RPBE ΔSCF on r2SCAN+rVV10 geometries gives a surface Pt atom (bonded to 9 Pt, and to O of the adsorbate; 1.1 Å below the adsorbate-free surface's top heavy atom) beside reacted acetic acid (split into C2H3O (on O and Pt) and OH (on Pt)) on Pt(111), with a quarter layer of O in fcc hollows (2×2) (coverage 0.94 per nm²) (remark: other products may be lower) an E_B(Pt 4f7/2) (E_F = 0, calibrated to one experimental line) of 71.52 eV and a ΔE_B(Pt 4f7/2) relative to the substrate line of 0.45 eV.